Computed values

PBEsol run on tetragonal MoNbN2 (No. 123) finished: lowest optical phonon at the zone centre (negative if imaginary) = -337.9 cm⁻¹